{"compound": "ScMoSbO6", "space_group": "P21", "method": "r²SCAN+rVV10", "formation energy from the elements [eV atom⁻¹]": -2.5}
{"compound": "TiOF2", "space_group": "Imma", "method": "r²SCAN+rVV10", "formation energy from the elements [eV atom⁻¹]": -3.5}
{"compound": "Al3NTe3", "space_group": "P63/m", "method": "r²SCAN+rVV10", "formation energy from the elements [eV atom⁻¹]": -0.7}
{"compound": "SrHfPtAu2", "space_group": "P21/m", "method": "DFT-r2SCAN", "formation energy from the elements [eV atom⁻¹]": -0.9}